tetragonal CsRbPdHgI6 (space group #119) | DFT-LDA (remark: doubtful: it includes the strain energy of another functional's geometry) | energy of mixing from Cs2PdHgI6 and Rb2PdHgI6 in the I4/mmm structure: -4.401 meV/atom